1. Y3Pt2Ni (P4/mmm), (110) surface, 12.1 Å film: r²SCAN avg. NN distance rNN 2.854 Å, vertical distance between the film's topmost and bottommost nuclei 9.926 Å, minimum nearest-neighbour distance 2.681 Å
2. TaPO5 (P4/nmm), As substituting for P, 1 in 8: r²SCAN (remark: doubtful) ΔE_sub 4.3 eV
3. gold(I) iodide (Cmme), Te_I defect, 1 of 16 replaced: r²SCAN+rVV10 (remark: doubtful: it includes the strain energy of another functional's geometry) ΔE_sub 1.1 eV
4. Rh2NiSn (Fm-3m), (110) surface plane, film 6.5 angstroms in thickness: HSE12 calculated Eg 0.0 eV
5. InCu3O2 (Ibam): HSE N(E) within ~0.4 eV of EF 0.052 states/eV per atom, Hill shear modulus 9.30 GPa, E_Hill 26.92 GPa, Poisson's ratio (Voigt–Reuss–Hill average) 0.447
6. Ti2AgAl3 (C2/m), Au_Ag defect, 1 of 6 replaced: r²SCAN+SOC ΔE_sub -1.0 eV
7. Zr4NiCu (P4/mcc), (101) surface plane, film 8.0 angstroms in thickness: MS0 (remark: doubtful: it includes the strain energy of another functional's geometry) γ_surf 1.8 J/m2
8. Fe4PtNi (Pmmm): LDA N(E) within ~0.2 eV of EF 0.991 states/eV per atom, spin polarization near the Fermi level -51.81 %, largest atomic spin magnetic moment 2.576 μ_B
9. CrCo3, (0001)-oriented film, thickness ≈ 8 Å, Ir substituted for the outermost Co: HSE calculated Eg 0.0 eV
10. Hf3S3Se2Te (P3m1), Se_Te^{×} defect, periodic cell with 36 atoms: rVV10 N(E) within ~0.4 eV of EF 0.173 states/eV per atom
11. brownmillerite barium indate, Ge_In defect (6-fold site), 1 of 8 replaced: BLYP (remark: doubtful: it includes the strain energy of another functional's geometry) ΔE_sub 1.3 eV
12. BaSO4 (Pnma), (001) surface, 10.7 Å film: HSE γ_surf 0.3 J/m2
13. InAl5P6 (C222): vdW-DF3-opt1 calculated largest energy gap near the Fermi level 1.582 eV, calculated gap between the highest occupied and lowest unoccupied levels 1.582 eV
14. Ag3Cu2InSn2 (Pm), Cd_Ag defect (next to 2 Ag, 4 Cu, 2 In and 3 Sn), 1 of 12 replaced: r²SCAN a-axis lattice constant 5.958 Å, b lattice parameter 4.398 Å, unit-cell parameter c 5.813 Å, average distance from the dopant site to its 11 nearest neighbors 3.013 Å, relative change in mean atomic volume 1.380 %
15. V2CdBr6, two-dimensional structure: LDA calculated largest energy gap near the Fermi level 0.955 eV, calculated gap between the highest occupied and lowest unoccupied levels 0.955 eV
16. Cu2Al5 (I4/mmm), (101) surface plane, film 8.3 angstroms in thickness: WC (remark: doubtful: it includes the strain energy of another functional's geometry) γ_surf 1.4 J/m2
17. MoRh3Zn2 (P4/mmm): optB88-vdW N(E) within ~0.2 eV of EF 0.632 states/eV per atom
18. CoAu2Cu3Sn6 (P3m1), Zn substituting for Cu (next to 1 Co, 1 Cu and 6 Sn), 1 in 9: HSE12 N(E) within ~0.4 eV of EF 0.328 states/eV per atom
19. Li8Rh4AlGa3 (P-43m), Hg_Ga defect, 1 of 6 replaced: HSE N(E) within ~0.4 eV of EF 0.258 states/eV per atom
20. InAl4PAs4 (Imm2), P_In^{×} defect, 50-atom host supercell, chemical potentials taken from the elemental phases: MACE-MPA-0 (machine-learned potential) defect formation energy 1.5 eV
21. BaUSi2O8 (Cmcm): GGA-PBEsol formation energy per atom -3.0 eV/atom
22. SnSSe (C2/c), sheet, 1 layer: HSE06+D3 avg. NN distance rNN 2.598 Å, z_max − z_min of the atomic positions 3.171 Å, a-axis lattice constant 6.455 Å, b lattice parameter 7.457 Å
23. CdInSbSe, (11-20) film, about 9 Å thick (on the ordered crystal's own axes), with Bi for the outermost Sb: GGA-PBEsol electron affinity (EA) 3.8 eV
24. LaVNiP2 (I-4m2), neutral La vacancy, 25-atom cell: r²SCAN N(E) within ~0.4 eV of EF 0.463 states/eV per atom, spin polarization near the Fermi level 37.38 %, net μ_spin per cell 7.026 μ_B, largest atomic spin magnetic moment 1.392 μ_B
25. Zr9Mo3PdRh5 (P-31m), dopant pair: middle: r²SCAN a-axis lattice constant 8.087 Å, unit-cell parameter c 11.38 Å, minimum Pd–Pd separation 5.692 Å
26. NiCu2Si (I-4m2), neutral Cu vacancy (site 2 of 2), 32-atom cell: r²SCAN N(E) within ~0.4 eV of EF 0.424 states/eV per atom
27. Ga3Al2P5 (C2), (100) surface plane, film 4.3 angstroms in thickness: r²SCAN γ_surf 1.6 J/m2
28. Ga2AlP3 (Cc), neutral Al-on-Ga antisite (site 1 of 2), 48-atom cell: HSE calculated largest energy gap near the Fermi level 2.280 eV, calculated gap between the highest occupied and lowest unoccupied levels 2.280 eV
29. Pb3SSe2 (P2_1/m), (100) surface plane, film 14.8 angstroms in thickness: r²SCAN+rVV10 calculated Eg 1.0 eV
30. GaAlAs2 (Imm2), (100) surface plane, film 9.3 angstroms in thickness: r²SCAN γ_surf 0.3 J/m2
31. TiV3B4 (Cm): GGA-PBEsol (remark: doubtful: it relaxed to a cell whose proportions differ from the given one's by over 8%) formation energy per atom -0.9 eV/atom
32. Ga4NP2As (Pmm2), Va_Ga^{×} defect (next to 4 P), 32-atom host supercell, chemical potentials taken from the elemental phases: PET-MAD-S 1.6 (machine-learned potential) defect formation energy 4.2 eV